Sc5ZrP6 (C2/m), (010) surface, 16.7 Å film; DFT (PBEsol); density of states within about 0.2 eV of the Fermi energy 0.237 states/eV per atom
Ni4S, (001)-cut slab, thickness ~10 Å, Mn replacing the outermost Ni atoms; r2SCAN meta-GGA; density of states within about 0.2 eV of the Fermi energy 0.697 states/eV per atom; DOS spin polarization near E_F -12.44 %; max. atomic spin moment m_s 3.925 μ_B
TiPdGe (11-20) (P6_3mc), 6.3 Å thick film; TM; density of states within about 0.2 eV of the Fermi energy 0.940 states/eV per atom
SrSn4 (110) (Cmcm), 13.7 Å thick film; HSE06 hybrid DFT; density of states within about 0.2 eV of the Fermi energy 0.408 states/eV per atom
Ti4Fe2As3 (Amm2); SOGGA; density of states within about 0.2 eV of the Fermi energy 0.816 states/eV per atom; DOS spin polarization near E_F -17.56 %; max. atomic spin moment m_s 1.471 μ_B
Y3PtIn3Sn2, (10-10) film, about 13 Å thick (on the ordered crystal's own axes); DFT (PBEsol); density of states within about 0.2 eV of the Fermi energy 0.380 states/eV per atom
Mg5Cu4Zn (P4/mmm); HSE06 hybrid DFT; density of states within about 0.2 eV of the Fermi energy 0.247 states/eV per atom
Hf2ZrIrN (110) (Cmcm), 12.4 Å thick film; DFT (PBEsol); density of states within about 0.2 eV of the Fermi energy 0.632 states/eV per atom